DFT results

Ba2As2S5 (Pca21), (210) surface, ending in Ba (out of Ba4S2) over S, S (out of AsS3), half a plane of S, AsS2 (out of AsS3), AsS2, Ba3S2 (out of Ba4S2) and As; r²SCAN+rVV10; isotropic part of the surface stress tensor (positive for tension): 0.1 N/m
Ti<sub>4</sub>CO (100) (#109), Ti termination above Ti<sub>2</sub>CO; r2SCAN; isotropic part of the surface stress tensor (positive for tension): 1.0 N/m
In<sub>3</sub>PtPd<sub>2</sub>Zr<sub>3</sub> (10-10) (#189), half a plane of ZrPtIn termination above In; r2SCAN; isotropic part of the surface stress tensor (positive for tension): 1.6 N/m
ZnC<sub>4</sub>N<sub>2</sub>S<sub>4</sub>O<sub>8</sub>F<sub>12</sub> (10-1) (#14), F (out of OF) termination above F (out of NF), C, F, O, SF, O, N (out of NF), CF, O (out of OF), F, O, S, Zn, S, O, F, OF, CF, NF, C, O, F, SF, O, O, SF, F, O, C, NF, CF, OF and F; r²SCAN+rVV10; isotropic part of the surface stress tensor (positive for tension): -0.1 N/m
Ti<sub>4</sub>CN<sub>3</sub> (110) (#221), half a plane of Ti<sub>2</sub>N<sub>2</sub> termination above Ti<sub>2</sub>CN; r2SCAN; isotropic part of the surface stress tensor (positive for tension): 2.1 N/m
CaSrTe<sub>2</sub> (10-17) (#166), half a plane of Ca termination above Te; r²SCAN+rVV10; isotropic part of the surface stress tensor (positive for tension): 0.1 N/m
Ni<sub>2</sub>YB<sub>2</sub> (310) (#15), NiB<sub>2</sub> termination above Y; r2SCAN; isotropic part of the surface stress tensor (positive for tension): 2.3 N/m
YMg11Pd (C2/m), (001) surface, ending in half a plane of MgPd over 2 Mg; r2SCAN; isotropic part of the surface stress tensor (positive for tension): 0.2 N/m
wurtzite InP (11-20), InP termination above InP; r²SCAN+rVV10; isotropic part of the surface stress tensor (positive for tension): 0.4 N/m
NiNb3Se6 (P6322), (0001) surface, ending in half a plane of Ni over 3 Se; r2SCAN; isotropic part of the surface stress tensor (positive for tension): -0.1 N/m
ThGeSe (101) (#139), half a plane of Ge termination above Se; r2SCAN; isotropic part of the surface stress tensor (positive for tension): 1.5 N/m
α-ThSi2-type LaSi<sub>2</sub> (112), Si termination above La; r2SCAN; isotropic part of the surface stress tensor (positive for tension): 1.5 N/m
Fe<sub>4</sub>U<sub>3</sub>Ge<sub>4</sub> (100) (#71), Fe4U3Ge4 termination above Fe4U3Ge4; r2SCAN; isotropic part of the surface stress tensor (positive for tension): 1.8 N/m
KCdGeAs2(1 0 0) (P-1), K-terminated, with K and 2 As beneath; r²SCAN+rVV10; isotropic part of the surface stress tensor (positive for tension): -0.1 N/m
CaMgAu (Pnma), (101) surface, ending in CaAu over Ca; r2SCAN; isotropic part of the surface stress tensor (positive for tension): 0.6 N/m
GaAu<sub>2</sub>Mg (10-10) (#194), half a plane of Ga termination above MgAu<sub>2</sub>; r2SCAN; isotropic part of the surface stress tensor (positive for tension): 0.5 N/m
TaNb11 (Immm), (100) surface, ending in TaNb11 over TaNb11; r2SCAN; isotropic part of the surface stress tensor (positive for tension): 2.6 N/m
Zr<sub>5</sub>Ge<sub>3</sub> (0001) (#193), half a plane of Zr termination above Zr<sub>3</sub>Ge<sub>3</sub>; r2SCAN; isotropic part of the surface stress tensor (positive for tension): 1.9 N/m
Ta<sub>2</sub>Ti<sub>2</sub>C<sub>3</sub> (001) (#12), Ti termination above C; r2SCAN; isotropic part of the surface stress tensor (positive for tension): 2.0 N/m
ZnSrPF (101) (#129), Sr termination above ZnF; r2SCAN; isotropic part of the surface stress tensor (positive for tension): 0.3 N/m
Ca4V2O9 (P-3c1), (0001) surface, ending in Ca over 3 O; r2SCAN; isotropic part of the surface stress tensor (positive for tension): -1.4 N/m
CuSrBaO<sub>3</sub> (001) (#12), Ba termination above O; r2SCAN (remark: The ionisation energy lies outside the usual range, so it may be wrong); isotropic part of the surface stress tensor (positive for tension): 1.2 N/m
Zr<sub>4</sub>GeP (112) (#124), Zr termination above Zr<sub>2</sub>GeP; r2SCAN; isotropic part of the surface stress tensor (positive for tension): 1.9 N/m
Zn<sub>5</sub>Rh (001) (#71), 2 Zn termination above RhZn; r2SCAN; isotropic part of the surface stress tensor (positive for tension): 3.1 N/m